First-principles data

Within AM05, Pd$_2$SiGe (Pmc2$_1$, #26) (remark: doubtful: it includes the strain energy of another functional's geometry) is found to have an energy relative to the composition-weighted average of PdSi and PdGe in their Pnma forms of 15.28 meV atom⁻¹.